First-principles data

1. CuS (copper monosulfide) (P42/mmc, no. 131), -1% uniaxial strain along [110]: GGA-PBE cell length a 3.499 angstrom, unit-cell parameter c 6.001 angstrom, ρ 4.323 g/cm^3, average nearest-neighbor distance 2.305 angstrom, distance from copper to the closest atom in its first coordination shell 2.305 angstrom, distance from Cu to its farthest first-shell neighbor 2.305 angstrom [experiment: unstrained CuS (P63/mmc): density = 4.6 g/cm³ (288 to 298 K)]
2. SnCdTe2 (P-6m2, no. 187), at 2 GPa: revPBE calculated VBM–CBM gap 0.00 eV